SevenNet-0 (machine-learned potential) gives cubic cadmium selenide (F$\bar{4}$3m, cubic) a bulk modulus of 45 GPa. As measured, CdSe (P63mc) has a bulk modulus of 53 GPa. PET-OMAD-S+D3(BJ) (machine-learned potential) gives W$_2$Mo$_2$Se$_6$TeS (P3m1, trigonal) an elastic constant C44 of 28.25 GPa, a highest zone-centre vibration of the computed cell of 425.3 cm⁻¹ and a Poisson's ratio (Hill average) of 0.237.